Computed values

crystal, space group, system, expt., method, remark, result
monoclinic Ti3Al7, C2/m, -1.2% (001) biaxial strain, -, OFR2, -, density of states within about 0.2 eV of the Fermi energy 0.465 states/eV per atom
monoclinic Mo2TiSe6, C2/m, -, -, LDA, -, density of states within about 0.2 eV of the Fermi energy 0.294 states/eV per atom
tetragonal Hf5Ni3, P4/mmm, -, -, BEEF-vdW, -, density of states within about 0.2 eV of the Fermi energy 0.923 states/eV per atom
tetragonal MgSnBi2, P4/mmm, keeping the CdSnBi2 lattice, -, LAK, doubtful, density of states within about 0.2 eV of the Fermi energy 0.481 states/eV per atom; mean carrier speed at the Fermi energy 8.027 10⁵ m/s
monoclinic Cu2ZnSnSe2Te2, C2, +0.75% [001] uniaxial strain, -, LDA, -, density of states within about 0.2 eV of the Fermi energy 0.106 states/eV per atom
hexagonal LiLaPd, P-62m, -, -, PBEsol, -, density of states within about 0.2 eV of the Fermi energy 0.572 states/eV per atom
monoclinic Hf2Ti4NiSb, Pm, "(100) biaxial strain, ε_∥ = +1.6%, ε_⊥ = 0", -, HSE12s, -, density of states within about 0.2 eV of the Fermi energy 0.758 states/eV per atom; strain energy per atom 8.151 meV atom⁻¹; mean in-plane stress (negative in compression) 4.368 GPa
Lu6Ga2N, Fm-3m, -, -, mTASK, -, density of states within about 0.2 eV of the Fermi energy 0.781 states/eV per atom
cubic TiMo3, Fm-3m, P = 5 GPa, -, LDA, -, density of states within about 0.2 eV of the Fermi energy 0.728 states/eV per atom; mean carrier speed at the Fermi energy 6.155 10⁵ m/s
orthorhombic La2Pt3Cd3, Amm2, -, -, LDA, -, density of states within about 0.2 eV of the Fermi energy 0.587 states/eV per atom
rhombohedral CoPd, R-3m, -, "CoPd (phase not stated): ordered moment 1.97 μB (for Co, neutron diffraction)", PBEsol, -, density of states within about 0.2 eV of the Fermi energy 1.098 states/eV per atom; mean carrier speed at the Fermi energy 3.560 10⁵ m/s; spin polarization near E_F -73.78 %; highest spin magnetic moment among all atomic sites 1.882 Bohr magnetons; E_MAE (easy axis > 0) 0.151 meV atom⁻¹; magnetocrystalline anisotropy energy density (positive for an easy axis) 1.900 MJ/m³
tetragonal Ni2CuAl, P4/mmm, -, -, PBEsol, -, density of states within about 0.2 eV of the Fermi energy 0.270 states/eV per atom; mean carrier speed at the Fermi energy 4.287 10⁵ m/s; G_VRH 91.52 GPa; VRH Young's modulus 236.4 GPa; stiffness matrix element C11 278.0 GPa; stiffness matrix element C12 125.5 GPa